Computed values

According to r2SCAN+D3(BJ)-ATM, CaCdZnS3 in Cm has a hole effective mass (harmonic mean over directions) of 0.707 mₑ.
At the DFT (r2SCAN) level, Mg2PbGeP4 in I-4 shows a hole effective mass (harmonic mean over directions) of 0.400 mₑ.
According to WC, Tl3TaTe4 in I-43m (remark: doubtful) has a hole effective mass (harmonic mean over directions) of 0.491 mₑ.
At the mBJ level, BeHg4Te5 in I-4 shows a hole effective mass (harmonic mean over directions) of 0.148 mₑ.
According to DFT (r2SCAN), Cd4Hg2S3TeSe2 in Cm (remark: doubtful: the gap is so narrow that the bands may be inverted) has a hole effective mass (harmonic mean over directions) of 0.157 mₑ.
According to DFT (r2SCAN), CsAuMgTe2 in Cmme (remark: doubtful) has a hole effective mass (harmonic mean over directions) of 0.684 mₑ.
At the DFT (r2SCAN) level, SrPtWO6 in P312 shows a hole effective mass (harmonic mean over directions) of 1.574 mₑ.
According to TASK, KNaBaSn in F-43m has a hole effective mass (harmonic mean over directions) of 0.764 mₑ.
According to DFT (r2SCAN), Sn5SSe2Te2 in I4mm (remark: doubtful: the gap is so narrow that the bands may be inverted) has a hole effective mass (harmonic mean over directions) of 0.116 mₑ.
At the optB88-vdW level, LiAuH2 in R-3m shows a hole effective mass (harmonic mean over directions) of 0.143 mₑ, a G_VRH of 23.10 GPa, an aggregate Young's modulus Y (VRH) of 58.27 GPa, a C11 of 67.86 GPa and a C12 of 25.59 GPa.
According to DFT (r2SCAN), Ag2InGaO4 in Pmma has a hole effective mass (harmonic mean over directions) of 0.885 mₑ.
At the HLE17 level, LuTiNO2 in I212121 shows a hole effective mass (harmonic mean over directions) of 0.896 mₑ.
At the MS1 level, CaPdO3 in P63mc shows a hole effective mass (harmonic mean over directions) of 2.144 mₑ.
At the TASK level, NaPt2S3 in R-3m shows a hole effective mass (harmonic mean over directions) of 1.306 mₑ.
According to r2SCAN+D3(BJ)-ATM, Li4OCl2 in I4/mmm (remark: doubtful) has a hole effective mass (harmonic mean over directions) of 1.950 mₑ.
At the GLLB-SC level, BaSr2Sb2 in P-3m1 shows a hole effective mass (harmonic mean over directions) of 0.645 mₑ.
At the HSE06+D3(BJ) level, C2Br4S2 in P21/c (remark: doubtful) shows a hole effective mass (harmonic mean over directions) of 2.156 mₑ.
At the DFT (r2SCAN) level, GaAl4P5 in I-4 shows a hole effective mass (harmonic mean over directions) of 0.337 mₑ.
According to r2SCAN+D3(BJ), Sr2ZnTe2F2 in P-4m2 (remark: doubtful) has a hole effective mass (harmonic mean over directions) of 0.819 mₑ.
According to DFT (r2SCAN), In2Ga3P4As in Imm2 has a hole effective mass (harmonic mean over directions) of 0.196 mₑ and an ω_max(Γ) of the simulation cell of 371.0 1/cm.
According to DFT (r2SCAN), aluminum vanadate in F-43m (remark: doubtful) has a hole effective mass (harmonic mean over directions) of 1.806 mₑ.
At the vdW-DF3-opt1 level, K2NbBiO6 in Fm-3m (remark: doubtful) shows a hole effective mass (harmonic mean over directions) of 1.454 mₑ.
According to DFT-PBEsol, Ag2GaScS4 in I-4 has a hole effective mass (harmonic mean over directions) of 2.095 mₑ, a G_VRH of 13.16 GPa, an aggregate Young's modulus Y (VRH) of 37.12 GPa, a C11 of 77.93 GPa and a C12 of 62.41 GPa.
According to DFT-PBEsol, ZnHfN2 in R-3m has a hole effective mass (harmonic mean over directions) of 0.493 mₑ.